W in Im-3m, ordered alloy with P on 1 of 16 W sites, neutral W15P cell of symmetry Pm-3m, in tension along [100], other stresses relaxed / DFT (r2SCAN) / distance between the W-W neighbours that the load stretches most (at 0% tensile strain) 3.165 Å / distance between the W-W neighbours that the load stretches most (at 1% tensile strain) 3.195 Å / distance between the W-W neighbours that the load stretches most (at 2.5% tensile strain) 3.241 Å / distance between the W-W neighbours that the load stretches most (at 5% tensile strain) 3.318 Å / distance between the W-W neighbours that the load stretches most (at 7.5% tensile strain) 3.395 Å / distance between the W-W neighbours that the load stretches most (at 10% tensile strain) 3.470 Å